Computed values

transition-state theory on HSE06-D3(BJ)//r2SCAN+rVV10 predicts that the reaction OH* + BuSH → SBu* + H2O (BuSH = butanethiol) on amorphous Ta$_2$O$_5$ with 4.7 OH/nm² (lateral cell area 1.27 nm², under 10 Pa of gas) (remark: r2SCAN+rVV10 missed its lab check on sticking probabilities; a lower path may exist; one patch of a glass that a learned potential made; the slab has a lower form) has a log10 of the site-normalized net reaction rate in s⁻¹ at 150 °C, with competing channels neglected of 0.0, a log10 of the site-normalized net reaction rate in s⁻¹ at 250 °C, with competing channels neglected of 0.7, a log10 of the site-normalized net reaction rate in s⁻¹ at 350 °C, with competing channels neglected of 0.3 and a log10 of the site-normalized net reaction rate in s⁻¹ at 450 °C, with competing channels neglected of 0.0.

transition-state theory on HSE06-D3(BJ)//r2SCAN+rVV10 gives the reaction O-H* + Ru(tmm)(CO)3 → O-Ru(CO)3(tmm·H)* (Ru(tmm)(CO)3 = tricarbonyl(trimethylenemethane)ruthenium) at a full inhibitor layer of butylphosphonic acid (bound by BuPO3H2 + OH* → PC4H10O3* + H2O; 4.5 per nm²), less one molecule per cell, on hydroxylated ($\bar{1}$11) surface of monoclinic ZrO$_2$, with 4.5 bridging OH groups per nm² (lateral cell area 1.33 nm², under 10 Pa of gas) (remark: not checked against measurements; a higher saddle may lie on the way; from a constrained structure, not a true saddle; the product can fall back, so it assumes a further step that takes 1 s; the reference layer relaxed to a lower form; the true top may be higher; with estimated vibrations) a log10 of the site-normalized net reaction rate in s⁻¹ at 150 °C, with competing channels neglected of -37.0, a log10 of the site-normalized net reaction rate in s⁻¹ at 250 °C, with competing channels neglected of -32.5 and a log10 of the site-normalized net reaction rate in s⁻¹ at 350 °C, with competing channels neglected of -29.5.

transition-state theory on optB88-vdW//r2SCAN+rVV10 predicts that the reaction [C4H9S]* + HfCp2Cl2 → Cl* + [C4H9S]Hf(C5H5)2Cl (HfCp2Cl2 = dichlorobis(cyclopentadienyl)hafnium) at a full inhibitor layer of butanethiol (bound by BuSH → C4H9S* + ½ H2; 6.1 per nm²), less one molecule per cell, on pristine Cu(111) (lateral cell area 1.48 nm², under 10 Pa of gas) (remark: not checked against measurements; an inhibitor lifts off the surface, over an unknown barrier; from a constrained structure, not a true saddle; the final products' energy is unknown; with estimated vibrations) has a log10 of the site-normalized net reaction rate in s⁻¹ at 150 °C, with competing channels neglected of -31.0, a log10 of the site-normalized net reaction rate in s⁻¹ at 250 °C, with competing channels neglected of -25.3 and a log10 of the site-normalized net reaction rate in s⁻¹ at 350 °C, with competing channels neglected of -21.4.

transition-state theory on rev-vdW-DF2//r2SCAN+rVV10 gives the reaction Hf(NMe2)4 → C8H23HfN4* + H* (by C-H scission; Hf(NMe2)4 = tetrakis(dimethylamido)hafnium) at a full inhibitor layer of aniline (bound by aniline → C6H6N* + ½ H2; 2.0 per nm²) on bare Co(0001) (1.47 nm² cell, gas at 10 Pa) (remark: not checked against measurements; an unconfirmed saddle; assumes that the H is carried off; the inhibitors move aside, over an unknown barrier; with estimated vibrations) a log10 of the site-normalized net reaction rate in s⁻¹ at 150 °C, with competing channels neglected of -3.1, a log10 of the site-normalized net reaction rate in s⁻¹ at 250 °C, with competing channels neglected of -3.5 and a log10 of the site-normalized net reaction rate in s⁻¹ at 350 °C, with competing channels neglected of -3.8.

transition-state theory on r2SCAN+rVV10 gives the reaction Ru(EtCp)2 → C14H17Ru* + H* (by C-H scission; Ru(EtCp)2 = bis(ethylcyclopentadienyl)ruthenium) at a full inhibitor layer of butylphosphonic acid (bound by BuPO3H2 → PC4H10O3* + ½ H2; 5.4 per nm²), less one molecule per cell, on pristine W(110) (lateral cell area 1.48 nm², under 10 Pa of gas) (remark: not checked against measurements; an unconfirmed saddle; assumes that the H is carried off; the reference layer relaxed to a lower form; with estimated vibrations) a log10 of the site-normalized net reaction rate in s⁻¹ at 150 °C, with competing channels neglected of -14.6, a log10 of the site-normalized net reaction rate in s⁻¹ at 250 °C, with competing channels neglected of -12.2 and a log10 of the site-normalized net reaction rate in s⁻¹ at 350 °C, with competing channels neglected of -10.5.

transition-state theory on rev-vdW-DF2//r2SCAN+rVV10 predicts that the reaction RuO4 → RuO4* (in which the surface's Si-N bond parts) at a full inhibitor layer of HCOOH (bound by HCOOH + NH2* → CHO2* + NH3; 4.3 per nm²), less one molecule per cell, on amorphous Si3N4 with 4.3 NH2 and 4.3 NH per nm² (1.16 nm² cell, gas at 10 Pa) (remark: not checked against measurements; a higher saddle may lie on the way; from a constrained structure, not a true saddle; its edge-sharing tetrahedra may be unusually reactive; one patch of a glass that a learned potential made; other bonds change too; the product can fall back, so it assumes a further step that takes 1 s; the slab has a lower form; with estimated vibrations) has a log10 of the site-normalized net reaction rate in s⁻¹ at 150 °C, with competing channels neglected of -25.1, a log10 of the site-normalized net reaction rate in s⁻¹ at 250 °C, with competing channels neglected of -20.2 and a log10 of the site-normalized net reaction rate in s⁻¹ at 350 °C, with competing channels neglected of -18.3.

transition-state theory on r2SCAN+rVV10 gives the reaction Ru(EtCp)2 → C14H17Ru* + H* (by C-H scission; Ru(EtCp)2 = bis(ethylcyclopentadienyl)ruthenium) at a full inhibitor layer of acetylacetone (enol) (bound by Hacac → C5H7O2* + ½ H2; 3.3 per nm²), less one molecule per cell, on pristine Mo(110) (lateral cell area 1.54 nm², under 10 Pa of gas) (remark: not checked against measurements; an unconfirmed saddle; assumes that the H is carried off; with estimated vibrations) a log10 of the site-normalized net reaction rate in s⁻¹ at 150 °C, with competing channels neglected of -7.6, a log10 of the site-normalized net reaction rate in s⁻¹ at 250 °C, with competing channels neglected of -6.4 and a log10 of the site-normalized net reaction rate in s⁻¹ at 350 °C, with competing channels neglected of -5.6.

transition-state theory on r2SCAN+rVV10 gives the reaction O-H* + MoOCl4 → O-MoOCl3* + HCl at a full inhibitor layer of acetic acid (bound by AcOH + OH* → C2H3O2* + H2O; 5.4 per nm²) on amorphous Al2O3 with 7.2 OH per nm² (1.11 nm² cell, gas at 10 Pa) (remark: not checked against measurements; one patch of a glass that a learned potential made; the reference layer relaxed to a lower form; the slab has a lower form; with estimated vibrations) a log10 of the site-normalized net reaction rate in s⁻¹ at 250 °C, with competing channels neglected of -19.9, a log10 of the site-normalized net reaction rate in s⁻¹ at 400 °C, with competing channels neglected of -15.6 and a log10 of the site-normalized net reaction rate in s⁻¹ at 550 °C, with competing channels neglected of -12.8.

transition-state theory on r2SCAN+rVV10 gives the reaction [C2H5S]* + Ru(tmm)(CO)3 → [C2H5S]Ru(tmm)(CO)2* + CO (Ru(tmm)(CO)3 = tricarbonyl(trimethylenemethane)ruthenium) at a full inhibitor layer of ethanethiol (bound by EtSH → C2H5S* + ½ H2; 6.3 per nm²), less one molecule per cell, on pristine Ru(0001) (lateral cell area 1.57 nm², under 10 Pa of gas) (remark: not checked against measurements; from a constrained structure, not a true saddle; other bonds change too; the final products' energy is unknown; the top may be a constrained point on the way into the layer; with estimated vibrations) a log10 of the site-normalized net reaction rate in s⁻¹ at 150 °C, with competing channels neglected of -27.7, a log10 of the site-normalized net reaction rate in s⁻¹ at 250 °C, with competing channels neglected of -22.7 and a log10 of the site-normalized net reaction rate in s⁻¹ at 350 °C, with competing channels neglected of -19.2.

transition-state theory on optB88-vdW//r2SCAN+rVV10 predicts that the reaction OH* + aniline → NHPh* + H2O on OH-functionalized 4H-SiC(0001) with one group on each top-layer Si atom (lateral cell area 0.98 nm², under 10 Pa of gas) (remark: r2SCAN+rVV10 missed its lab check on sticking probabilities; a higher saddle may lie on the way; an unconfirmed saddle; on the hexagonally stacked one of this polytype's two terraces; with estimated vibrations) has a log10 of the site-normalized net reaction rate in s⁻¹ at 150 °C, with competing channels neglected of -33.1, a log10 of the site-normalized net reaction rate in s⁻¹ at 250 °C, with competing channels neglected of -26.8, a log10 of the site-normalized net reaction rate in s⁻¹ at 350 °C, with competing channels neglected of -22.5 and a log10 of the site-normalized net reaction rate in s⁻¹ at 450 °C, with competing channels neglected of -19.4.

transition-state theory on optB88-vdW//r2SCAN+rVV10 gives the reaction Ru(dmbd)(CO)3 → Ru(dmbd)(CO)2* + CO (Ru(dmbd)(CO)3 = tricarbonyl(2,3-dimethylbutadiene)ruthenium) at a full inhibitor layer of (dimethylamino)trimethylsilane (bound by SiMe3(NMe2) + H* → SiC3H9* + C2H7N; 0.7 per nm²) on methylated a-SiO$_2$ representing SiOCH, with surface densities of 2.8 nm⁻² for Si-CH$_3$ and 1.4 nm⁻² for OH (lateral cell area 1.45 nm², under 10 Pa of gas) (remark: not checked against measurements; a product has no bond to the surface, and might desorb; from a constrained structure, not a true saddle; one patch of a glass that a learned potential made; the slab may have a lower form; with estimated vibrations) a log10 of the site-normalized net reaction rate in s⁻¹ at 150 °C, with competing channels neglected of -14.8, a log10 of the site-normalized net reaction rate in s⁻¹ at 250 °C, with competing channels neglected of -12.3 and a log10 of the site-normalized net reaction rate in s⁻¹ at 350 °C, with competing channels neglected of -10.5.

transition-state theory on rev-vdW-DF2//r2SCAN+rVV10 predicts that the reaction O-H* + Hf(MeCp)2Me(OMe) → O-Hf(MeCp)2(OMe)* + CH4 (Hf(MeCp)2Me(OMe) = methoxo(methyl)bis(methylcyclopentadienyl)hafnium) on model native oxide of W: a-WO$_3$, 4.1 OH nm⁻² (lateral cell area 1.46 nm², under 10 Pa of gas) (remark: this method missed its lab check on sticking probabilities; an approximate top, which may be no true saddle; one patch of a glass that a learned potential made) has a log10 of the site-normalized net reaction rate in s⁻¹ at 150 °C, with competing channels neglected of 4.1, a log10 of the site-normalized net reaction rate in s⁻¹ at 250 °C, with competing channels neglected of 3.9, a log10 of the site-normalized net reaction rate in s⁻¹ at 350 °C, with competing channels neglected of 3.4 and a log10 of the site-normalized net reaction rate in s⁻¹ at 450 °C, with competing channels neglected of 2.7.

transition-state theory on r2SCAN+rVV10 predicts that the reaction [C4H9S]* + MoCl5 → Cl* + [C4H9S]MoCl4 at a full inhibitor layer of butanethiol (bound by BuSH → C4H9S* + H*; 0.8 per nm²) on clean a-HfO$_2$ surface (lateral cell area 1.19 nm², under 10 Pa of gas) (remark: not checked against measurements; one patch of a glass that a learned potential made; with estimated vibrations) has a log10 of the site-normalized net reaction rate in s⁻¹ at 250 °C, with competing channels neglected of -0.2, a log10 of the site-normalized net reaction rate in s⁻¹ at 400 °C, with competing channels neglected of 2.8 and a log10 of the site-normalized net reaction rate in s⁻¹ at 550 °C, with competing channels neglected of 4.0.

transition-state theory on optB88-vdW//r2SCAN+rVV10 predicts that the reaction [C2H6N]* + Ru(C6H6)(chd) → [C2H6N]Ru(C6H6)* + chd (Ru(C6H6)(chd) = (benzene)(1,3-cyclohexadiene)ruthenium) at a full inhibitor layer of bis(dimethylamino)dimethylsilane (bound by SiMe2(NMe2)2 → SiC4H12N* + C2H6N*; 1.1 per nm²), less one molecule per cell, on pristine (100) surface of TiN (lateral cell area 1.78 nm², under 10 Pa of gas) (remark: not checked against measurements; from a constrained structure, not a true saddle; its electronic state is in doubt; the final products' energy is unknown; with estimated vibrations) has a log10 of the site-normalized net reaction rate in s⁻¹ at 150 °C, with competing channels neglected of -34.0, a log10 of the site-normalized net reaction rate in s⁻¹ at 250 °C, with competing channels neglected of -27.7 and a log10 of the site-normalized net reaction rate in s⁻¹ at 350 °C, with competing channels neglected of -23.4.

transition-state theory on optB88-vdW//r2SCAN+rVV10 gives the reaction Hf(NEtMe)4 → C12H31HfN4* + H* (by C-H scission; Hf(NEtMe)4 = tetrakis(ethylmethylamido)hafnium) on bare Pt(111) (1.07 nm² cell, gas at 10 Pa) (remark: r2SCAN+rVV10 missed its lab check on sticking probabilities; assumes that the H is carried off; crowded by its periodic images; its electronic state is in doubt; with estimated vibrations) a log10 of the site-normalized net reaction rate in s⁻¹ at 150 °C, with competing channels neglected of 4.0, a log10 of the site-normalized net reaction rate in s⁻¹ at 250 °C, with competing channels neglected of 4.1, a log10 of the site-normalized net reaction rate in s⁻¹ at 350 °C, with competing channels neglected of 4.0 and a log10 of the site-normalized net reaction rate in s⁻¹ at 450 °C, with competing channels neglected of 4.0.

transition-state theory on optB88-vdW//r2SCAN+rVV10 predicts that the reaction PH3 → PH2* + H* (opening one of the surface's Si-Si bonds) on dimerized Si(100)-(2×1) surface saturated with one Cl atom per dimer atom (lateral cell area 1.18 nm², under 10 Pa of gas) (remark: r2SCAN+rVV10 missed its lab check on sticking probabilities; the product can fall back, so it assumes a further step that takes 1 s; with estimated vibrations) has a log10 of the site-normalized net reaction rate in s⁻¹ at 150 °C, with competing channels neglected of -18.7, a log10 of the site-normalized net reaction rate in s⁻¹ at 250 °C, with competing channels neglected of -16.9, a log10 of the site-normalized net reaction rate in s⁻¹ at 350 °C, with competing channels neglected of -16.3 and a log10 of the site-normalized net reaction rate in s⁻¹ at 450 °C, with competing channels neglected of -15.8.

transition-state theory on HSE06-D3(BJ)//r2SCAN+rVV10 predicts that the reaction O-[C4H12NSi]* + Hf(NMe2)4 → O-Hf(NMe2)3* + [C4H12NSi]NMe2* (Hf(NMe2)4 = tetrakis(dimethylamido)hafnium) at a full inhibitor layer of bis(dimethylamino)dimethylsilane (bound by SiMe2(NMe2)2 + H* → SiC4H12N* + C2H7N; 2.0 per nm²) on amorphous TiO2 with 4.1 OH per nm² (1.46 nm² cell, gas at 10 Pa) (remark: not checked against measurements; from a constrained structure, not a true saddle; one patch of a glass that a learned potential made; the product can fall back, so it assumes a further step that takes 1 s; the true top may be higher; with estimated vibrations) has a log10 of the site-normalized net reaction rate in s⁻¹ at 150 °C, with competing channels neglected of -10.6, a log10 of the site-normalized net reaction rate in s⁻¹ at 250 °C, with competing channels neglected of -12.2 and a log10 of the site-normalized net reaction rate in s⁻¹ at 350 °C, with competing channels neglected of -13.3.